{"formula": "non-crystalline InGaZnO₄ formed by cooling at 3 kelvin per picosecond", "case": "O atom (bonded to 1 In and 2 Ga; 2.52 Å from the defect) at an O vacancy holding two H (charge +2; as one H on metal and a hydroxyl; the missing O was bonded to 2 In and 1 Ga; nearest metals Ga at 1.9 Å, In at 2.0 Å, In at 2.3 Å, Ga at 3.3 Å and Zn at 3.6 Å)", "xc": "r2SCAN", "remark": "such values missed their lab check; a learned potential made the glass", "¹⁷O quadrupole coupling C_Q (eQV_zz/h) [MHz]": 5.47, "electric-field-gradient (EFG) asymmetry η": 0.47}